DFT results

Calculations on LiMgAs (space group F-43m) with HSEsol yield a calculated electronic band gap of 1.87 eV.
With r²SCAN, we obtain for Co₃V (space group P6₃/mmc) a formation energy from the elements of -0.04 eV atom⁻¹.
Calculations on Fr2PdBr4 (space group Cmce) with r²SCAN+rVV10 yield a mass density of 5.58 g/cm³ and an E_compound − E_competing phases of -6 meV atom⁻¹.
With r²SCAN, we obtain for SrRa₂Si₂O₇ (space group P4̄2₁m) a magnetic moment per atom of 0.00 μB per atom.
With r²SCAN, we obtain for HfTl₂F₆ (space group Fm3̄m) a calculated electronic band gap of 5.28 eV.
Calculations on Fe₃Li₄O₈ (space group P4₁32) with r²SCAN+U yield a maximum local magnetic moment of 3.33 Bohr magnetons, a spontaneous magnetization of 0.00 T and an energy of the lowest non-ferromagnetic order relative to the ferromagnetic state of -10 meV per magnetic atom.
With r²SCAN, we obtain for AuAlSiTe4 (space group C2) a volume per atom of 33.5 Å^3/atom.
With r²SCAN+rVV10, we obtain for KB₃O₅ (space group P2₁2₁2₁) a bulk modulus K of 34 GPa.